First-principles data

Ga replacing As near the interface between an Al2O3 overlayer and cation-terminated In0.5Ga0.5As(001), site bound to 2 Ga and 2 In in In0.5Ga0.5As, 4.7 Å from interface 2, where its lower cation-terminated (001) face meets Al2O3 / TASK (remark: one site in one model; not converged with the cell's size; the same calculation in HSE06 missed its lab check) / effective correlation energy U (charge +1) 0.39 eV / effective correlation energy U (charge 0) 0.34 eV / effective correlation energy U (charge -1) 0.44 eV
O_i in a-Ga2O3, site where the 0 charge state forms a peroxide anion, each O coordinated to two Ga, at 1.95 and 1.97 Å for one O and 1.91 and 2.03 Å for the other / DD-PBE0 (remark: a learned potential made the glass; not checked against measurements, and a related check on crystals missed; a single hole may be bound too weakly; one site in one model; includes a lasting rearrangement of the glass) / effective correlation energy U -0.76 eV
gallium on the hafnium site near the interface of a-HfO2 on a-InGaZn4O7, at a depth of 6.0 Å in amorphous HfO2 from interface 2, 6-fold coordinated by O / TASK (remark: one site in one model; involves a charge at which the stack's own anions bond to each other; a charge may be bound only by the small cell; the same calculation in HSE06 missed its lab check) / effective correlation energy U (charge +1) 1.96 eV / effective correlation energy U (charge 0) -0.73 eV
one N atom replacing one O atom in amorphous In-Ga-Zn oxide (In:Ga:Zn atomic ratio 1:2:1), on a threefold-coordinated O site with Ga (1.82, 1.87 Å) and In (2.08 Å) neighbors in the pristine host / r2SCAN (remark: a learned potential made the glass; not checked against measurements, and a related check on crystals missed; a single hole may be bound too weakly; one site in one model; includes a lasting rearrangement of the glass) / effective correlation energy U 0.83 eV
an N vacancy near the interface of Al2O3 on Al0.25Ga0.75N(0001), 0.9 Å into the Al0.25Ga0.75N from interface 2, the N face, (000-1), of Al0.25Ga0.75N against Al2O3, at a site bonded to 1 Al + 3 Ga / HISS (remark: one site in one model; the defect moves or rebonds away from this site; includes a wider rearrangement of the stack; not converged with the cell's size; the same calculation in HSE06 missed its lab check) / effective correlation energy U (charge +2) -0.62 eV
silicon vacancy near the interface between SiO2 and Si0.75Ge0.25(110) strained to the Si lattice, at a depth of 8.7 Å in the Si0.75Ge0.25 from interface 1, with 3 Ge + 1 Si as nearest neighbors / r2SCAN (remark: one site in one model; not converged with the cell's size; the same calculation in HSE06 missed its lab check) / effective correlation energy U (charge +1) 0.16 eV / effective correlation energy U (charge 0) 0.62 eV
Al vacancy near the interface of pseudomorphic Al0.25Ga0.75N on GaN(0001), d = 4.2 Å from interface 1 into Al0.25Ga0.75N, the Ga face (0001) of GaN against Al0.25Ga0.75N, 4-fold N coordination / HSE06 (remark: one site in one model; a broken-symmetry spin state; this method missed its lab check) / effective correlation energy U (charge 0) 0.70 eV
O vacancy near the interface of nitrided SiO2 on 4H-SiC(11-20), at a depth of 3.4 Å in amorphous SiO2 from interface 1, 2-fold coordinated by Si / HSE06 (remark: one site in one model; this method missed its lab check) / effective correlation energy U (charge +1) -1.10 eV
N vacancy in the vicinity of the a-Si3N4/a-Al2O3 interface, at a depth of 4.1 Å in amorphous Si3N4 from interface 2, 2-fold coordinated by Si / TASK (remark: one site in one model; the same calculation in HSE06 missed its lab check) / effective correlation energy U (charge 0) 0.65 eV
interstitial O near the interface of amorphous Al2O3 on amorphous SiO2, 5.5 Å into the amorphous Al2O3 from interface 2, bonded to 1 O at charge +2, bonded to 2 Al at charge -2 / HISS (remark: one site in one model; includes a wider rearrangement of the stack; the defect moves or rebonds away from this site; not converged with the cell's size; its depth differs with its charge; the same calculation in HSE06 missed its lab check) / effective correlation energy U (charge 0) 1.23 eV / effective correlation energy U (charge -1) -0.97 eV
interstitial O near the interface of HfO2 on Ge(001), 0.5 Å into the Ge from interface 1, the upper (001) face of Ge against HfO2, bonded to 2 Ge at charge +2, bonded to 1 Ge + 1 Hf at charge -2 / HSE06 (remark: one site in one model; includes a wider rearrangement of the stack; not converged with the cell's size; this method missed its lab check) / effective correlation energy U (charge +1) -0.75 eV
N on O's site in amorphous Ga-Zn oxide (Ga:Zn = 1:1), at an O site originally bonded to Ga at 1.85 Å, Ga at 1.89 Å, Zn at 2.12 Å, Zn at 2.25 Å / DD-PBE0 (remark: a learned potential made the glass; not checked against measurements, and a related check on crystals missed; a single hole may be bound too weakly; one site in one model) / effective correlation energy U 0.54 eV
nitrogen on the oxygen site near the interface of a-Al2O3 on a-InGaZn4O7, at a depth of 2.3 Å in amorphous Al2O3 from interface 1, 4-fold coordinated by Al / HSE06 (remark: one site in one model; includes a wider rearrangement of the stack; not converged with the cell's size; this method missed its lab check) / effective correlation energy U (charge +4) 1.43 eV
interstitial O near the interface of amorphous HfO2 on amorphous Al2O3, 0.9 Å into the amorphous HfO2 from interface 1, bonded to 1 Hf + 1 O at charge +2, bonded to 2 Al + 1 Hf at charge -2 / r2SCAN (remark: one site in one model; includes a wider rearrangement of the stack; not converged with the cell's size; its depth differs with its charge; the same calculation in HSE06 missed its lab check) / effective correlation energy U (charge 0) 0.20 eV / effective correlation energy U (charge -1) -0.41 eV
interstitial O in the Al2O3/Si(001) interface region, 0.6 Å into the Si from interface 2, the lower (001) face of Si against Al2O3, bonded to 2 Si at charge 0, bonded to 2 Al at charge -2 / r2SCAN (remark: one site in one model; not converged with the cell's size; its depth differs with its charge; the same calculation in HSE06 missed its lab check) / effective correlation energy U (charge -1) -1.29 eV
near-interface interstitial O atom in the Al2SiO5-on-GaN(0001) stack, 0.0 Å into the amorphous Al2SiO5 from interface 2, the N face, (000-1), of GaN against Al2SiO5, bonded to 1 Al + 3 Ga at charge +2, bonded to 1 Ga + 2 Si at charge -2 / r2SCAN (remark: one site in one model; includes a wider rearrangement of the stack; the defect moves or rebonds away from this site; its depth differs with its charge; the same calculation in HSE06 missed its lab check) / effective correlation energy U (charge +1) -2.45 eV
interstitial O in amorphous In-Ga-Zn oxide (In:Ga:Zn = 2:1:3), at a site where it rests at charge 0 as a peroxide ion, with O bonded to Zn at 1.98 Å, Zn at 2.06 Å, Zn at 2.07 Å, and O bonded to Zn at 1.92 Å, In at 2.20 Å / r2SCAN (remark: a learned potential made the glass; not checked against measurements, and a related check on crystals missed; a single hole may be bound too weakly; one site in one model) / effective correlation energy U -0.27 eV
oxygen vacancy near the a-SiO2/β-Ga2O3(-201) interface, site 3.0 Å inside β-Ga2O3, measured from interface 2, coordinated by 4 Ga / HISS (remark: one site in one model; includes a wider rearrangement of the stack; not converged with the cell's size; the same calculation in HSE06 missed its lab check) / effective correlation energy U (charge +1) -1.41 eV
near-interface Sn_Si in the Si4O5N2/Si(001) system, z = 1.2 Å into a-Si4O5N2 (z = 0 at interface 2), bonding neighbors: 1 N, 3 O / HSE06 (remark: one site in one model; includes a wider rearrangement of the stack; this method missed its lab check) / effective correlation energy U (charge -1) -2.35 eV
near-interface interstitial O atom in the Al2O3-on-GaN(0001) stack, 0.1 Å into the amorphous Al2O3 from interface 2, the N face, (000-1), of GaN against Al2O3, bonded to 3 Al at charge 0, bonded to 3 Al at charge -2 / HSE06 (remark: one site in one model; includes a wider rearrangement of the stack; the defect moves or rebonds away from this site; not converged with the cell's size; its depth differs with its charge; this method missed its lab check) / effective correlation energy U (charge -1) -0.91 eV
interstitial carbon near the 4H-SiC(0001)/Al2O3 interface, 0.5 Å past interface 2 into amorphous Al2O3 on the 4H-SiC(000-1) C face, bonds to 1 C and 3 Si when charged +2, to 2 Al, 1 C and 1 Si when charged -4 / HSE06 (remark: one site in one model; includes a wider rearrangement of the stack; involves a charge that breaks a bond of the interface's own; not converged with the cell's size; its depth differs with its charge; this method missed its lab check) / effective correlation energy U (charge 0) 1.40 eV
interstitial H in the SiO2/Ge(001) interface region, d = 4.2 Å into Ge from interface 2, 2-fold Ge coordination for q = +1, 1-fold for q = -1 / HSE06 (remark: one site in one model; its depth differs with its charge; this method missed its lab check) / effective correlation energy U (charge 0) 0.01 eV
copper on the indium site near the interface of a-HfO2 on a-In3GaZn2O8, at a depth of 0.6 Å in amorphous In3GaZn2O8 from interface 2, 6-fold coordinated by O / HISS (remark: one site in one model; not converged with the cell's size) / effective correlation energy U (charge -1) 2.76 eV
O interstitial near the m-ZrO2(001)/a-SiO2 interface, 3.6 Å into the monoclinic ZrO2 from interface 1, bonded to 1 O + 3 Zr at charge +2, bonded to 3 Zr at charge -2 / r2SCAN (remark: one site in one model; the defect moves or rebonds away from this site; its depth differs with its charge; the same calculation in HSE06 missed its lab check) / effective correlation energy U (charge +1) -0.51 eV / effective correlation energy U (charge 0) 1.33 eV
oxygen interstitial defect in a-In-Ga-O, In/Ga = 2/1, where the defect of charge 0 is a peroxide species, first O coordinated to Ga at 2.07 Å and In at 2.31 and 2.55 Å, second to In at 2.14 and 2.19 Å / HSE06 (remark: a learned potential made the glass; not checked against measurements, and a related check on crystals missed; a single hole may be bound too weakly; one site in one model) / effective correlation energy U -0.86 eV
indium on the hafnium site near the interface of a-HfO2 on a-In2O3, at a depth of 0.4 Å in amorphous HfO2 from interface 1, 6-fold coordinated by O / r2SCAN (remark: one site in one model; involves a charge at which the stack's own anions bond to each other; not converged with the cell's size; the same calculation in HSE06 missed its lab check) / effective correlation energy U (charge 0) -0.24 eV
germanium vacancy (V_Ge) in the vicinity of the Ge(001)-GeO2 interface, 3.5 Å on the Ge side of interface 1, site bonded to 4 Ge atoms / HISS (remark: one site in one model; not converged with the cell's size; the same calculation in HSE06 missed its lab check) / effective correlation energy U (charge -3) 0.34 eV
O_i in low-density a-InGaZnO4 (ρ = 5.53 g/cm³), at a site where it rests at charge 0 as a peroxide ion, with O bonded to Zn at 2.06 Å, Ga at 2.28 Å, In at 2.38 Å, and O bonded to Zn at 2.01 Å, In at 2.19 Å / HSE06 (relaxed in HSE06) (remark: a learned potential made the glass; not checked against measurements, and a related check on crystals missed; one site in one model) / effective correlation energy U -0.11 eV
oxygen interstitial near the heterointerface of an amorphous HfO2 film on amorphous InGa3Zn2O8, 1.0 Å into amorphous InGa3Zn2O8 from interface 2, bonded to 1 Hf + 1 In + 2 O at charge +2 and to 2 Hf + 1 In at charge -2 / TASK (remark: one site in one model; the defect moves or rebonds away from this site; not converged with the cell's size; the same calculation in HSE06 missed its lab check) / effective correlation energy U (charge -1) -1.40 eV
interstitial H in the SiO2/Si(110) interface region, 1.3 Å inside a-SiO2 from interface 1, Si coordination number 2 (q = +1) and 1 (q = -1) / HISS (remark: one site in one model; its rebonding leaves an atom further out short of a bond; its depth differs with its charge; the same calculation in HSE06 missed its lab check) / effective correlation energy U (charge 0) -0.20 eV
interstitial O2 in amorphous In-Ga-O (In:Ga = 1:5), void-adjacent site where it sits as triplet O2 in charge state 0, neither O bonded to a metal / DD-PBE0 (remark: a learned potential made the glass; not checked against measurements, and a related check on crystals missed; one site in one model) / effective correlation energy U 0.56 eV
N_O defect near the interface of SiO2 with the polar faces of GaN, depth 0.7 Å in a-SiO2 from interface 1 with the Ga face (0001) of GaN, site with 2 Ga and 1 Si neighbours / r2SCAN (remark: one site in one model; the same calculation in HSE06 missed its lab check) / effective correlation energy U (charge 0) 1.32 eV